We ran r²SCAN + spin-orbit coupling on the yttrium aluminum carbide Y5Al3C4 (space group P4/mbm, No. 127) (at the r2SCAN equilibrium geometry) and found that its product of bulk resistivity and electron mean free path for current along a, with constant mean free path is 38.9 ×10⁻¹⁶ Ω m², its product of bulk resistivity and electron mean free path for current along c, with constant mean free path is 23.8 ×10⁻¹⁶ Ω m² and its ρ×λ figure of merit (constant mean free path, from the isotropic average of the conductivity tensor) is 32.1 ×10⁻¹⁶ Ω m².

When LiCu2Si (space group Fm-3m) is calculated with r²SCAN + spin-orbit coupling (remark: not checked against measurements), the product of bulk resistivity and electron mean free path, ρ₀λ, for constant mean free path is 9.11 ×10⁻¹⁶ Ω m².

When Bi2Te3-type indium sesquitelluride (at the r2SCAN equilibrium geometry) is calculated with LAK (remark: without dispersion, so weakly bound layers or chains may lie too far apart), the product of bulk resistivity and electron mean free path for current along a, with constant mean free path is 115 ×10⁻¹⁶ Ω m², the product of bulk resistivity and electron mean free path for current along c, with constant mean free path is 47.6 ×10⁻¹⁶ Ω m² and the ρ×λ figure of merit (constant mean free path, from the isotropic average of the conductivity tensor) is 78.3 ×10⁻¹⁶ Ω m².

When tetragonal AlPt3 (space group P4/mbm, No. 127) (at the r2SCAN equilibrium geometry) is calculated with HSE, the product of bulk resistivity and electron mean free path for current along a, with constant mean free path is 12.7 ×10⁻¹⁶ Ω m², the product of bulk resistivity and electron mean free path for current along c, with constant mean free path is 19.3 ×10⁻¹⁶ Ω m² and the ρ×λ figure of merit (constant mean free path, from the isotropic average of the conductivity tensor) is 14.4 ×10⁻¹⁶ Ω m².

We ran HSE on rock salt scandium monoarsenide (space group Fm-3m, No. 225) (at the r2SCAN equilibrium geometry) and found that its product of bulk resistivity and electron mean free path, ρ₀λ, for constant mean free path is 62.0 ×10⁻¹⁶ Ω m².

We ran GGA-PBEsol on the potassium phosphide K4P3 (space group Cmcm, No. 63) (r2SCAN-optimized geometry with lattice parameters a < b < c) (remark: without dispersion, so weakly bound layers or chains may lie too far apart) and found that its product of bulk resistivity and electron mean free path for current along a, with constant mean free path is 29.5 ×10⁻¹⁶ Ω m², its resistivity–mean free path product for transport along b, constant-λ approximation is 1130 ×10⁻¹⁶ Ω m², its product of bulk resistivity and electron mean free path for current along c, with constant mean free path is 186 ×10⁻¹⁶ Ω m² and its ρ×λ figure of merit (constant mean free path, from the isotropic average of the conductivity tensor) is 74.7 ×10⁻¹⁶ Ω m².

When ZrCo3B2 (space group R-3m) (r2SCAN structure) is calculated with LAK, the product of bulk resistivity and electron mean free path for current along a, with constant mean free path is 32.3 ×10⁻¹⁶ Ω m², the product of bulk resistivity and electron mean free path for current along c, with constant mean free path is 9.02 ×10⁻¹⁶ Ω m² and the ρ×λ figure of merit (constant mean free path, from the isotropic average of the conductivity tensor) is 17.4 ×10⁻¹⁶ Ω m².

When intermetallic CsHg2 (space group Imma, No. 74) (r2SCAN-optimized geometry with lattice parameters a < b < c) is calculated with LAK, the product of bulk resistivity and electron mean free path for current along a, with constant mean free path is 22.9 ×10⁻¹⁶ Ω m², the resistivity–mean free path product for transport along b, constant-λ approximation is 29.7 ×10⁻¹⁶ Ω m², the product of bulk resistivity and electron mean free path for current along c, with constant mean free path is 33.4 ×10⁻¹⁶ Ω m² and the ρ×λ figure of merit (constant mean free path, from the isotropic average of the conductivity tensor) is 28.0 ×10⁻¹⁶ Ω m².

We ran r²SCAN + spin-orbit coupling on the strontium palladium germanide SrPd2Ge2 (space group I4/mmm, No. 139) (at the r2SCAN equilibrium geometry) and found that its product of bulk resistivity and electron mean free path for current along a, with constant mean free path is 10.8 ×10⁻¹⁶ Ω m², its product of bulk resistivity and electron mean free path for current along c, with constant mean free path is 12.5 ×10⁻¹⁶ Ω m² and its ρ×λ figure of merit (constant mean free path, from the isotropic average of the conductivity tensor) is 11.3 ×10⁻¹⁶ Ω m².

When the scandium germanide Sc5Ge3 (space group P63/mcm, No. 193) (at the r2SCAN equilibrium geometry) is calculated with LAK, the product of bulk resistivity and electron mean free path for current along a, with constant mean free path is 37.5 ×10⁻¹⁶ Ω m², the product of bulk resistivity and electron mean free path for current along c, with constant mean free path is 29.8 ×10⁻¹⁶ Ω m² and the ρ×λ figure of merit (constant mean free path, from the isotropic average of the conductivity tensor) is 34.6 ×10⁻¹⁶ Ω m².

When SrZn5 (space group P6/mmm) (r2SCAN structure) is calculated with HSE, the product of bulk resistivity and electron mean free path for current along a, with constant mean free path is 13.2 ×10⁻¹⁶ Ω m², the product of bulk resistivity and electron mean free path for current along c, with constant mean free path is 11.0 ×10⁻¹⁶ Ω m² and the ρ×λ figure of merit (constant mean free path, from the isotropic average of the conductivity tensor) is 12.4 ×10⁻¹⁶ Ω m².

When orthorhombic ruthenium diboride (r2SCAN-relaxed structure, a < c < b) is calculated with r²SCAN, the product of bulk resistivity and electron mean free path for current along a, with constant mean free path is 26.4 ×10⁻¹⁶ Ω m², the resistivity–mean free path product for transport along b, constant-λ approximation is 13.5 ×10⁻¹⁶ Ω m², the product of bulk resistivity and electron mean free path for current along c, with constant mean free path is 24.1 ×10⁻¹⁶ Ω m² and the ρ×λ figure of merit (constant mean free path, from the isotropic average of the conductivity tensor) is 19.6 ×10⁻¹⁶ Ω m².

When In5Bi3 (space group I4/mcm) (r2SCAN structure) is calculated with GGA-PBEsol (remark: without dispersion, so weakly bound layers or chains may lie too far apart), the product of bulk resistivity and electron mean free path for current along a, with constant mean free path is 16.2 ×10⁻¹⁶ Ω m², the product of bulk resistivity and electron mean free path for current along c, with constant mean free path is 22.5 ×10⁻¹⁶ Ω m² and the ρ×λ figure of merit (constant mean free path, from the isotropic average of the conductivity tensor) is 17.9 ×10⁻¹⁶ Ω m².

We ran r²SCAN on intermetallic BaCd (space group Pm-3m, No. 221) (at the r2SCAN equilibrium geometry) and found that its product of bulk resistivity and electron mean free path, ρ₀λ, for constant mean free path is 15.8 ×10⁻¹⁶ Ω m².

When Sc2Rh5GaB2 (space group P4/mbm) (r2SCAN structure) is calculated with r²SCAN, the product of bulk resistivity and electron mean free path for current along a, with constant mean free path is 41.2 ×10⁻¹⁶ Ω m², the product of bulk resistivity and electron mean free path for current along c, with constant mean free path is 18.2 ×10⁻¹⁶ Ω m² and the ρ×λ figure of merit (constant mean free path, from the isotropic average of the conductivity tensor) is 29.0 ×10⁻¹⁶ Ω m².

We ran GGA-PBEsol on HfRhGe (space group P-62m) (r2SCAN structure) and found that its product of bulk resistivity and electron mean free path for current along a, with constant mean free path is 21.4 ×10⁻¹⁶ Ω m², its product of bulk resistivity and electron mean free path for current along c, with constant mean free path is 13.5 ×10⁻¹⁶ Ω m² and its ρ×λ figure of merit (constant mean free path, from the isotropic average of the conductivity tensor) is 17.9 ×10⁻¹⁶ Ω m².